HSE06 hybrid DFT run on near-interface trivalent carbon defect (C in place of a top-layer Si, bound to three C) in model 4 of the polar-face SiO2/4H-SiC stack, 1.1 Å deep in 4H-SiC, interface 1, Si-face (0001) 4H-SiC/SiO2 (remark: one site in one model) finished: net spin moment (charge state +1) = 0.00 μB, length of the C atom's shortest bond, to C (charge state +1) = 1.52 Å, intrinsic atomic orbital (IAO) charge of the C atom (charge state +1) = 0.25 e
HSE06 hybrid DFT run on Zn on Hf's site near the interface of amorphous HfO2 on amorphous In3GaZn2O8, 5.8 Å into the amorphous HfO2 from interface 2, at a site bonded to 6 O (remark: one site in one model) finished: net spin moment (charge state -2) = 0.00 μB, length of the Zn atom's shortest bond, to O (charge state -2) = 1.965 Å, intrinsic atomic orbital (IAO) charge of the Zn atom (charge state -2) = 1.53 e
HSE06 hybrid DFT run on F interstitial near the amorphous HfO2/amorphous InGa3Zn2O8 interface, 0.1 Å deep in a-HfO2 from interface 1, coordination 1 Hf + 1 Zn (q = +1), 2 Hf + 1 Zn (q = -1) (remark: one site in one model) finished: net spin moment (charge state -1) = 0.00 μB, length of the F atom's shortest bond, to Zn (charge state -1) = 2.103 Å, intrinsic atomic orbital (IAO) charge of the F atom (charge state -1) = -0.63 e
HSE06 hybrid DFT run on a vacancy of Mo beside a vacancy of S in free-standing monolayer 2H-MoS2 (remark: the spin is unsure; such sites, shapes and spins missed their lab check) finished: net spin moment (charge -2) = 0.0 μB
HSE06 hybrid DFT run on hydrogen interstitial near the interface between monoclinic HfO2(001) and amorphous SiO2, on the a-SiO2 side, 0.9 Å from interface 1, bonds: 1 O at charge +1, 1 Si at charge -1 (remark: one site in one model) finished: net spin moment (charge state +1) = 0.00 μB, length of the H atom's shortest bond, to O (charge state +1) = 0.961 Å, intrinsic atomic orbital (IAO) charge of the H atom (charge state +1) = 0.40 e
HSE06 hybrid DFT run on nitrogen on the oxygen site with added fluorine near the interface of a-Al2O3 on a-InGaZnO4, 2.5 Å into the a-InGaZnO4 from interface 1 (remark: one site in one model) finished: net spin moment (charge state 0) = 0.00 μB
HSE06 hybrid DFT run on N on O's site with added F near the interface of amorphous SiO2 on amorphous InGaZnO4 (model 2), 3.5 Å into the amorphous InGaZnO4 from interface 1 (remark: one site in one model) finished: net spin moment (charge state -2) = 0.00 μB
HSE06 hybrid DFT run on SiO2/Si(001), Si dangling bond (backed by three Si, a model of the Pb1 centre) with As in place of the Si near the interface, in the silicon, 0.7 Å away from interface 2 (remark: one site in one model) finished: net spin moment (charge state 0) = 0.00 μB, length of the As atom's shortest bond, to Si (charge state 0) = 2.393 Å, intrinsic atomic orbital (IAO) charge of the As atom (charge state 0) = -0.25 e
HSE06 hybrid DFT run on Li adatom on a freestanding 2H-WS2 monolayer (remark: a carrier spreads over the cell; such sites, shapes and spins missed their lab check) finished: net spin moment (charge 0) = 1 μB, distance from the Li atom to its nearest neighbour, S (charge 0) = 2.37 Å, height of the Li atom above the sheet's outer atomic plane (charge 0) = 1.46 Å, Bader charge of the Li atom (charge 0) = 0.90 e
HSE06 hybrid DFT run on interstitial H near the interface of pseudomorphic Si0.75Ge0.25 on Si(001), 8.3 Å into the Si0.75Ge0.25 from interface 1, bonded to 2 Si at charge +1, bonded to 1 Si at charge -1 (remark: one site in one model) finished: net spin moment (charge state 0) = 1 μB, length of the H atom's shortest bond, to Si (charge state 0) = 1.625 Å, intrinsic atomic orbital (IAO) charge of the H atom (charge state 0) = -0.11 e, largest Hirshfeld spin of one atom, on Si (charge state 0) = 0.18 μB
HSE06 hybrid DFT run on CO on Te's site in free-standing monolayer 2H-MoTe2 (remark: such sites, shapes and spins missed their lab check) finished: net spin moment (charge +1) = 1 μB, net spin moment (charge 0) = 0.0 μB, net spin moment (charge -1) = 1 μB
HSE06 hybrid DFT run on extra O atom at an interstitial site near the SiO2/Si3N4 interface, 2.9 Å from interface 1 in a-Si3N4, bonded to 2 Si for q = +1 and to 2 Si for q = -2 (remark: one site in one model) finished: net spin moment (charge state -2) = 0.00 μB, length of the O atom's shortest bond, to Si (charge state -2) = 1.639 Å, intrinsic atomic orbital (IAO) charge of the O atom (charge state -2) = -0.91 e
HSE06 hybrid DFT run on Cr_W defect in a free-standing 2H-WSe2 monolayer (remark: may be a broken-symmetry spin state; such sites, shapes and spins missed their lab check) finished: net spin moment (charge +1) = 1 μB, net spin moment (charge 0) = 0.0 μB, net spin moment (charge -1) = 1 μB
HSE06 hybrid DFT run on in-layer S interstitial defect in free-standing ML 1T-HfS2 (remark: the same atoms are lower as another defect; such sites, shapes and spins missed their lab check) finished: net spin moment (charge 0) = 0.0 μB
HSE06 hybrid DFT run on an O vacancy with added NH near the interface of amorphous Al2O3 on bixbyite In2O3(001), 0.0 Å into the bixbyite In2O3 from interface 1 (remark: one site in one model) finished: net spin moment (charge state +2) = 0.00 μB
HSE06 hybrid DFT run on O vacancy near the interface of HfO2/SiO2 on the Si(001) substrate, first SiO2/a-HfO2 interface (no. 2), 2.7 Å inside the HfO2, site coordination 3 Hf (remark: one site in one model) finished: net spin moment (charge state +1) = 1 μB, shortest distance across the vacancy, Hf-Hf (charge state +1) = 3.40 Å, largest Hirshfeld spin of one atom, on Hf (charge state +1) = 0.26 μB
HSE06 hybrid DFT run on H_i near the SiO2/Si-strained Si0.5Ge0.5(001) interface, 2.1 Å deep in Si0.5Ge0.5 from interface 1, bonded to 2 Si in the +1 charge state and to 1 Si in the -1 state (remark: one site in one model; its depth differs with its charge) finished: net spin moment (charge state -1) = 0.00 μB, length of the H atom's shortest bond, to Si (charge state -1) = 1.666 Å, intrinsic atomic orbital (IAO) charge of the H atom (charge state -1) = -0.24 e
HSE06 hybrid DFT run on Cu on Mo's site in free-standing monolayer 2H-MoSe2 (remark: such sites, shapes and spins missed their lab check) finished: net spin moment (charge -1) = 4 μB, distance from the Cu atom to its nearest neighbour, Se (charge -1) = 2.42 Å, Bader charge of the Cu atom (charge -1) = 0.50 e, distance from the Cu atom to its nearest neighbour, Se (charge -2) = 2.42 Å, Bader charge of the Cu atom (charge -2) = 0.50 e
HSE06 hybrid DFT run on an O vacancy near the interface of amorphous Al2O3 on amorphous In3GaZn2O8, 1.4 Å into the amorphous In3GaZn2O8 from interface 2, at a site bonded to 1 Ga + 2 In + 1 Zn (remark: one site in one model) finished: net spin moment (charge state 0) = 0.00 μB, shortest distance across the vacancy, Ga-Zn (charge state 0) = 3.03 Å
HSE06 hybrid DFT run on O vacancy near the amorphous Hf0.5Zr0.5O2/amorphous SiO2 interface, a-Hf0.5Zr0.5O2 side, 0.3 Å from interface 1, local coordination 1 Si + 1 Zr (remark: one site in one model) finished: net spin moment (charge state +2) = 0.00 μB, shortest distance across the vacancy, Si-Zr (charge state +2) = 3.57 Å
HSE06 hybrid DFT run on interstitial H near the interface of amorphous ZrO2 on amorphous SiO2, 1.3 Å into the amorphous SiO2 from interface 1, bonded to 1 O at charge +1, bonded to 1 Si at charge -1 (remark: one site in one model; the H stays a proton, with its electrons on the stack's own atoms) finished: net spin moment (charge state 0) = 1 μB, length of the H atom's shortest bond, to O (charge state 0) = 0.975 Å, intrinsic atomic orbital (IAO) charge of the H atom (charge state 0) = 0.34 e, largest Hirshfeld spin of one atom, on Si (charge state 0) = 0.52 μB
HSE06 hybrid DFT run on Re_Zr point defect in suspended monolayer 1T-ZrSe2 (remark: such sites, shapes and spins missed their lab check) finished: net spin moment (charge -2) = 1 μB, distance from the Re atom to its nearest neighbour, Se (charge -2) = 2.54 Å, Bader charge of the Re atom (charge -2) = 0.64 e
HSE06 hybrid DFT run on As on Se's site in free-standing monolayer InSe (remark: such sites, shapes and spins missed their lab check) finished: net spin moment (charge -1) = 0.0 μB, distance from the As atom to its nearest neighbour, In (charge -1) = 2.61 Å, Bader charge of the As atom (charge -1) = -0.65 e
HSE06 hybrid DFT run on H interstitial near the interface of coherent Si0.5Ge0.5 on Si(001), 8.1 Å from interface 1 on the Si0.5Ge0.5 side, q = +1: bonded to 1 Ge and 1 Si, q = -1: bonded to 1 Si (remark: one site in one model) finished: net spin moment (charge state 0) = 1 μB, length of the H atom's shortest bond, to Si (charge state 0) = 1.593 Å, intrinsic atomic orbital (IAO) charge of the H atom (charge state 0) = -0.09 e, largest Hirshfeld spin of one atom, on Ge (charge state 0) = 0.20 μB
HSE06 hybrid DFT run on interstitial H atom near the interface of a Si3N4 layer on Si(001), 0.2 Å into the Si from interface 2, bonded to 1 N at charge +1, bonded to 1 Si at charge -1 (remark: one site in one model) finished: net spin moment (charge state 0) = 1 μB, length of the H atom's shortest bond, to Si (charge state 0) = 1.479 Å, intrinsic atomic orbital (IAO) charge of the H atom (charge state 0) = -0.15 e, largest Hirshfeld spin of one atom, on N (charge state 0) = 0.48 μB
HSE06 hybrid DFT run on O vacancy near the amorphous Al2O3/amorphous InGa3Zn2O8 interface, a-Al2O3 side, 3.1 Å from interface 2, site with 3 Al nearest neighbors (remark: one site in one model) finished: net spin moment (charge state +2) = 0.00 μB, shortest distance across the vacancy, Al-Al (charge state +2) = 2.97 Å